Simulation summary

Ge6Se5Te (space group C2/m) by HSE06 => calculated band gap 0.4 eV
SnCN2 (space group P63/mmc) by r2SCAN => cell parameter a 3.891 Å, unit cell dimension c 10.02 Å, density ρ 4.013 g/cm^3, mean nearest-neighbor separation 1.570 Å
Ta5AlC2 (space group P-6m2) by LDA => mean density of states in a window of roughly ±0.2 eV centred on EF 0.567 states/eV per atom
Al5Ag2Ti (space group I4/mmm) by vdW-DF-cx => calculated band gap 0.0 eV